Simulation summary

Crystal  Case  Functional  Remark  Result
polar orthorhombic (space group No. 29) Hf0.5Zr0.5O2 with Y on 6.25% of cation sites, compensating V_O on 1.56% and uncompensated V_O on 3.12% of O sites  0 GPa, Hf15Zr15Y2O61 quasirandom supercell, single configuration, single domain, 1-axis on the long axis, 3-axis on the polarization vector as defined from cubic fluorite  r2SCAN meta-GGA  not checked against measurements  d33 -2.7 pm/V; d31 -2.2 pm/V; d32 -2.2 pm/V; d15 -3.1 pm/V; d24 7.5 pm/V; d33,f (clamped film, along c) -4.14 pm/V
polar orthorhombic (space group No. 29) Hf0.5Zr0.5O2 with Y on 6.25% of cation sites, compensating V_O on 1.56% and uncompensated V_O on 1.56% of O sites  0 GPa, Hf15Zr15Y2O62 quasirandom supercell, single configuration, single domain, 1-axis on the long axis, 3-axis on the polarization vector as defined from cubic fluorite  r2SCAN meta-GGA  not checked against measurements  d33 -2.2 pm/V; d31 -2.8 pm/V; d32 -2.4 pm/V; d15 -3.5 pm/V; d24 6.9 pm/V; d33,f (clamped film, along c) -3.76 pm/V
wurtzite AlN with Ga on 16.7% of the cation sites and Lu on 16.7% of the cation sites  stress-free, one quasi-random Al32Ga8Lu8N48 cell, single domain  GGA-PBEsol  the same calculation in r2SCAN+rVV10 missed its lab check  d33 9.8 pm/V; d31 -4.0 pm/V; d15 -3.7 pm/V; d33,f (clamped film, along c) 6.34 pm/V
Pca2_1 ZrO2:(Gd,Si) with 12.5% Gd and 6.25% Si on the cation sublattice and 3.12% charge-compensating V_O on the O sublattice  0 GPa, Zr26Gd4Si2O62 quasirandom supercell, single configuration, single domain, 1-axis on the long axis, 3-axis on the polarization vector as defined from cubic fluorite  r2SCAN meta-GGA  not checked against measurements; the polar phase is strongly distorted; functionals disagree widely  d33 -2.1 pm/V; d33,f (clamped film, along c) -2.67 pm/V
Ga0.75Sc0.25N (wurtzite), Lu content 8.33% of cation sites  zero stress, single Ga32Sc12Lu4N48 SQS, monodomain state  r2SCAN meta-GGA  the same calculation in r2SCAN+rVV10 missed its lab check  d33 13.1 pm/V; d31 -5.0 pm/V; d15 -3.1 pm/V; d33,f (clamped film, along c) 7.87 pm/V
polar orthorhombic (Pca21) ZrO2 with Ce on 12.5% of the cation sites  0 GPa, Zr28Ce4O64 quasirandom supercell, single configuration, single domain, 1-axis on the long axis, 3-axis on the polarization vector as defined from cubic fluorite  HSE06 hybrid DFT  not checked against measurements  d33 -1.9 pm/V; d31 -4.3 pm/V; d32 -2.3 pm/V; d15 -3.8 pm/V; d24 7.8 pm/V; d33,f (clamped film, along c) -3.84 pm/V
wz-Zn0.67Mg0.33O with 2.08% of the O sites vacant and no compensating defects  zero stress, single Zn32Mg16O47 SQS, monodomain state  GGA-PBEsol  the same calculation in r2SCAN+rVV10 missed its lab check  d33 14.4 pm/V; d31 -6.7 pm/V; d15 -10.5 pm/V; d33,f (clamped film, along c) 7.32 pm/V
AlN (wurtzite), Sc content 25% of cation sites  zero stress, single Al36Sc12N48 SQS, monodomain state  GGA-PBEsol  -  d33 18.2 pm/V; d31 -6.7 pm/V; d15 -2.8 pm/V; d33,f (clamped film, along c) 10.55 pm/V
Mg,O-codoped wurtzite GaN with 8.33% of the cation sites occupied by Mg and 8.33% of the anion sites by O  zero stress, single Ga44Mg4N44O4 SQS, monodomain state  DFT-LDA  the same calculation in r2SCAN+rVV10 missed its lab check  d33 3.4 pm/V; d31 -1.8 pm/V; d15 -3.9 pm/V; d33,f (clamped film, along c) 2.45 pm/V
Al0.67Sc0.33N (wurtzite), In content 2.08% of cation sites  zero stress, single Al31Sc16InN48 SQS, monodomain state  GGA-PBEsol  the same calculation in r2SCAN+rVV10 missed its lab check  d33 29.0 pm/V; d31 -10.5 pm/V; d15 -2.7 pm/V; d33,f (clamped film, along c) 14.21 pm/V
Ca-substituted polar orthorhombic HfO2 with Ca on 6.25% of cation sites and 3.12% of the O sites vacant to compensate it  0 GPa, Hf30Ca2O62 quasirandom supercell, single configuration, single domain, 1-axis on the long axis, 3-axis on the polarization vector as defined from cubic fluorite  HSE06 hybrid DFT  not checked against measurements  d33 -1.2 pm/V; d31 -2.9 pm/V; d32 -2.2 pm/V; d15 -3.5 pm/V; d24 4.9 pm/V; d33,f (clamped film, along c) -2.64 pm/V
polar orthorhombic (Pca21) ZrO2 with In on 6.25% of the cation sites and Ta on 6.25% of the cation sites  0 GPa, Zr28In2Ta2O64 quasirandom supercell, single configuration, single domain, 1-axis on the long axis, 3-axis on the polarization vector as defined from cubic fluorite  HSE06 hybrid DFT  not checked against measurements  d33 -1.8 pm/V; d31 -6.5 pm/V; d32 -2.0 pm/V; d15 -4.8 pm/V; d24 7.1 pm/V; d33,f (clamped film, along c) -3.89 pm/V
wurtzite GaN with Ca on 33.3% of the cation sites and Nb on 16.7% of the cation sites  stress-free, one quasi-random Ga24Ca16Nb8N48 cell, single domain  r2SCAN meta-GGA  the same calculation in r2SCAN+rVV10 missed its lab check; uncertain, as one strain is very soft; functionals disagree widely  d33 12.4 pm/V
Cr-substituted polar orthorhombic HfO2 with Cr on 6.25% of cation sites and 1.56% of the O sites vacant to compensate it  0 GPa, Hf30Cr2O63 quasirandom supercell, single configuration, single domain, 1-axis on the long axis, 3-axis on the polarization vector as defined from cubic fluorite  r²SCAN+rVV10  not checked against measurements  d33 -2.7 pm/V; d31 -2.2 pm/V; d32 -1.4 pm/V; d15 -3.0 pm/V; d24 5.6 pm/V; d33,f (clamped film, along c) -3.81 pm/V
wurtzite-structure GaN containing 16.7 at.% calcium and 16.7 at.% hafnium relative to total cations  zero stress, single Ga32Ca8Hf8N48 SQS, monodomain state  HSE06 hybrid DFT  the same calculation in r2SCAN+rVV10 missed its lab check  d33 10.1 pm/V; d31 -4.5 pm/V; d15 -3.9 pm/V; d33,f (clamped film, along c) 5.76 pm/V
wurtzite Al0.67Sc0.33N with Mg on 4.17% of the cation sites and Hf on 4.17% of the cation sites  stress-free, one quasi-random Al28Sc16Hf2Mg2N48 cell, single domain  r2SCAN meta-GGA  the same calculation in r2SCAN+rVV10 missed its lab check  d33 26.4 pm/V; d31 -9.5 pm/V; d15 -2.2 pm/V; d33,f (clamped film, along c) 13.45 pm/V